DFT results

Compound	Symmetry	System	experiment	Functional	Remark	Result
Pt2GeSi	Pmn21, #31	-	-	DFT-PBEsol	-	volume per atom 15.5 A^3/atom
Sn2SiGe7C10	C2, #5	-	-	DFT-PBE	-	excess enthalpy over a mechanical mixture of I-4m2 SnSi4C5 and I-4m2 SnGe4C5 2.665 meV/atom
TaRu2Al	P4/mmm, #123	-	-	DFT-PBE	-	lowest optical phonon frequency at Γ (imaginary shown as negative) 134.2 cm⁻¹
Ir3Co7	P3m1	-	-	DFT (r2SCAN)	-	DOS near EF (about ±0.4 eV) 0.924 states/eV per atom; spin polarization near the Fermi level -37.81 %; largest local magnetic moment (spin contribution) 1.975 μ_B
CoAu3	Pm-3m, #221	-	-	DFT-PBEsol	not the ground state	DOS near EF (about ±0.4 eV) 1.238 states/eV per atom; spin polarization near the Fermi level -77.19 %; largest local magnetic moment (spin contribution) 1.843 μ_B
calcium sulfide	I4/mmm, #139	neutral H_i center, (001)-oriented, in-plane biaxial strain of -1.5%, supercell size 32 atoms	undoped CaS (Fm-3m): band gap = 4.4 eV (indirect)	DFT (LDA)	-	theoretical largest eigenvalue gap in the neighborhood of the Fermi level 0.853 eV; theoretical energy gap between occupied and unoccupied states 0.318 eV
Si3C2Ge	Imm2, #44	-	-	DFT-PBEsol	-	volume per atom 13.1 A^3/atom
nickel oxide	-	(001)-cut slab, t ≈ 8 Å, outermost Ni atoms replaced with Zn	-	WC	-	DOS near EF (about ±0.2 eV) 0.210 states/eV per atom; spin polarization near the Fermi level -11.12 %; largest local magnetic moment (spin contribution) 1.438 μ_B
Mo3WSi8	Immm, #71	(010) surface plane, film 3.9 angstroms in thickness	-	DFT (r2SCAN)	-	vacuum work function 4.53 eV
SnGeSb2	I-42d	(110) surface, 5.7 Å film	-	DFT (LDA)	-	specific surface energy 0.36 J/m²
rutile titanium dioxide	-	(001) surface plane, film 7.4 angstroms in thickness	TiO2 (rutile, P42/mnm): electron affinity = 3.9 eV (approximate)	DFT-PBEsol	-	CBM depth below vacuum 4.22 eV
Ba2SrCl6	P-62m, #189	-	-	DFT-PBEsol	-	C33 57.60 GPa; C44 20.10 GPa; Γ-point frequency of the computational cell's topmost phonon branch 227.9 cm⁻¹; excess enthalpy over a mechanical mixture of P-62m BaCl2 and P-62m SrCl2 -5.898 meV/atom; Poisson's ratio (Hill) 0.307; polycrystalline longitudinal sound velocity 4.024 km s⁻¹